Calculated properties

Calculations on Ca4H6O (P4_2/nmc) with r2SCAN meta-GGA yield a ΔEf of -1.1 eV per atom.

Calculations on O2RbY (R-3m) with r2SCAN meta-GGA yield a 4p-projected electron count per Rb site in the occupied bands of 5.9, a band center ε_4p − E_VBM of occupied Rb states of -9.94 eV, a 4d-projected electron count per Y site in the occupied bands of 1.2, a band center ε_4d − E_VBM of occupied Y states of -1.51 eV, a 2p-projected electron count per O site in the occupied bands of 5.1 and a band center ε_2p − E_VBM of occupied O states of -1.00 eV.

Calculations on Ni2PtSn6 (P-31m) with r2SCAN meta-GGA yield a cell volume per atom of 22 A^3/atom.

Calculations on Au6Ba2CuSi (R-3m) with r2SCAN meta-GGA yield a mean Bader atomic volume of barium of 26.8 Å³, a mean Bader atomic volume of copper of 13.5 Å³, a mean Bader atomic volume of gold of 26.0 Å³ and a mean Bader atomic volume of silicon of 10.7 Å³.

With r2SCAN meta-GGA, we obtain for BrCa2O4P (Pbcm) an electron effective mass me* along the b direction of 0.45 m_e, an a-axis electron effective mass of 0.51 m_e and an effective mass of electrons along the crystallographic c axis of 0.59 m_e.

Calculations on AgAu4LaMg2 (R-3m) with r2SCAN meta-GGA yield an EFG tensor eigenvalue Vzz for La of -3.84 ×10²¹ V/m², a lanthanum electric field gradient (EFG) asymmetry parameter of 0.00, a magnitude of the La quadrupole coupling constant of 19.1 MHz, a position of the highest-frequency peak in the lanthanum NQR spectrum of 4.10 MHz, an EFG tensor eigenvalue Vzz for Mg of 1.84 ×10²¹ V/m² and a magnesium electric field gradient (EFG) asymmetry parameter of 0.00.

With r²SCAN+rVV10, we obtain for K3Sn2Br7 (I4/mmm) a first-neighbor distance r(Sn–Br) of 2.83 Å and a first-neighbor distance r(K–Br) of 3.17 Å.

Calculations on C2Hf4S (R-3m) with r2SCAN meta-GGA yield an unscreened Drude plasma energy of 2.30 eV, a smallest principal Drude plasma energy ħω_p of 1.08 eV, a lowest volume plasmon energy Ep of 20.29 eV, a −Re(ε)/Im(ε) at a wavelength of 633 nm of 0.05, an absorptance averaged over the solar spectrum in the opaque limit of 50 % and a visible transmittance T_vis at a film thickness of 10 nm of 35 %.